At the optB88-vdW//rev-vdW-DF2 level, the reaction Si2H6* → 2 SiH3* on Ru/Si-terminated CsCl-type RuSi(110) precovered with 6.2 CO per nm² (A = 0.97 nm²) (remark: not checked against measurements; an adsorbate has partly split; an adsorbed state may be short-lived; it may split as it lands) shows an energy change of the surface reaction, each species adsorbed on its own of -1.46 eV. At the HSE06 on r2SCAN geometries level, an In atom (bonded to 6 O; 3.38 Å from the defect) at interstitial H (charge -1; as a hydroxyl; nearest metals In at 2.6 Å, Zn at 2.8 Å, In at 2.8 Å, In at 2.9 Å and In at 3.0 Å) in In-Ga-Zn oxide (amorphous, 3:1:1 metal atomic ratio) (remark: such values missed their lab check, which had only other elements; a learned potential made the glass; it may ionize in a larger cell; metals trap two of the electrons, and in HSE06 such forms are almost never as stable as charge +1; includes a lasting rearrangement of the glass) shows an indium-115 quadrupolar coupling C_Q of -216 MHz. According to RPBE//rev-vdW-DF2, the reaction Ir(EtCp)(chd)* → Ir(cyclo[C(CHCH3)CHCHCHCH])(chd)* + H* on Ir(111) precovered with 5.6 CO per nm² (1.61 nm² cell, chd: 1,3-cyclohexadiene) (remark: the reactant is unbound in this method, so this means little) has an activation energy from the adsorbed reactant of 1.13 eV. At the DD-RSH-CAM level, a bismuth-for-scandium substitution in ScAl$_7$N$_8$ (scandium aluminum nitride) (Cm) (chemically ordered alloy) shows a distance between Bi and its nearest neighbor N in the -1 charge state of 2.20 angstrom, a Bi off-site displacement, q = -1 of 0.31 angstrom, a distance between Bi and its nearest neighbor N in the -2 charge state of 2.22 angstrom and a Bi off-site displacement, q = -2 of 0.44 angstrom. At the level of a mean-field microkinetic model on r2SCAN+rVV10//rev-vdW-DF2 (worse than guessing on published processes), the Ru(acac)3/CH$_3$OH thermal ALD process for Ru on Ru(10-11) (doses: 10 Pa for 2 s then 100 Pa for 10 s, with 5 s purges, acac: acetylacetonate) (remark: this model missed its lab check; the precursor already loosens a ligand as it lands; the model has no sink for the precursor's carbon, so any that stays limits growth; no growth of Ru, with solid C favoured; that may be false, as this functional puts deposition too far uphill) shows a net Ru deposition per ALD cycle at 100 °C of 0.00 atoms/nm², a net Ru deposition per ALD cycle at 200 °C of 0.00 atoms/nm², a net Ru deposition per ALD cycle at 300 °C of 0.00 atoms/nm² and a net Ru deposition per ALD cycle at 400 °C of 0.00 atoms/nm². At the r2SCAN+rVV10 on r2SCAN geometries level, cleavage along a (10-10) plane doped with Mn at Ta sites in TaN (tantalum nitride) (P-6m2) (WC-type, Mn at 2.95 atoms/nm² (1 per 4 primitive cells of the plane), neutral cell, cleavage between planes 1.70 Å apart, N outermost on one fracture face and Ta on the other) (remark: not checked against measurements; r2SCAN probably overstates the clean faces' magnetism; the clean faces are a reconstruction, which may need heat to form) shows a change in relaxed work of separation per Mn atom (bulk-to-surface segregation energy, negative if embrittling) of -0.11 eV, a change in relaxed work of separation ΔW$_{sep}$/W$_{sep}$,0 relative to the pure crystal of -1.0 % and a Griffith work of fracture after relaxation (both fracture surfaces together) of 4.89 J/m². At the r²SCAN level, InGaZnO4 (R3m) with Tl on 25% of the Zn sites (3.1×10²¹ cm⁻³) (crystal with Ga and Zn in separate layers, periodic array of neutral dopants, at the undoped r2SCAN lattice, no spin-orbit coupling) (remark: not checked against measurements; its carriers are neither clearly free nor bound) shows a change in VBM energy due to doping, with the host atom cores as reference of -0.272 eV, a band-unfolding weight of the VBM state of 86 %, a percentage contribution of thallium to the valence band maximum (VBM) of 2.1 %, a shift of the conduction band minimum on doping, referenced to the host atomic cores of -0.596 eV, an unfolded weight at the conduction band edge E$_c$ of 85 % and an atom-projected weight of Tl at the conduction band edge E$_C$ of 17 %. At the HSE06 level, S on O's site next to interstitial H in monoclinic HfO2 (P21/c) (on the O site with 3 Hf neighbours at a mean 2.08 Å, net spin 1 μB at charge +2 and 0 μB at charge +1) (remark: it has rearranged away from the named sites; one charge is never the lowest (negative U); such values missed their lab check) shows a structural relaxation energy of the q = +2 state from the atomic positions of the q = +1 state of 1.10 eV, a Huang-Rhys parameter for charge state +2, from the relaxed geometry of charge state +1 of 31, a ħΩ (charge +2, +2/+1 configuration coordinate) of 30 meV, a structural relaxation energy of the q = +1 state from the atomic positions of the q = +2 state of 1.45 eV, a Huang-Rhys parameter for charge state +1, from the relaxed geometry of charge state +2 of 38 and a ħΩ (charge +1, +2/+1 configuration coordinate) of 34 meV.